Task: estimate the r²SCAN result for a Si3≡Si• dangling bond near the HfSiO4/Si(001) interface (0.6 Å into the Si from interface 1, the upper (001) face of Si against HfSiO4, total charge 0, reaction: Si• + HF → Si-F + H) (remark: one path at one site in one model; the released atom ends up bonded, not free; not checked against measurements).
Answer: energy of the initial state relative to the neutral dangling bond alone and HF in the gas -0.52 eV, energy of the final state relative to the neutral dangling bond alone and HF in the gas 0.24 eV and reaction energy from separated reactants to separated products 0.41 eV

Q: What does r2SCAN on r2SCAN+rVV10 geometries give for 2H-WS2 (P63/mmc) containing 2.3×10²¹ cm⁻³ substitutional P_S defects (6.25% of S sites) (bulk layered crystal, periodic array of neutral dopants, at the undoped r2SCAN+rVV10 lattice, no spin-orbit coupling) (remark: the same calculation in HSE06 missed its lab check)?
A: The computed change in the band gap (undoped host with as many holes in jellium) is 0.021 eV, the optical effective mass (undoped host with as many holes in jellium) is 0.862 m_e and the unscreened plasma energy (undoped host with as many holes in jellium) is 1.92 eV.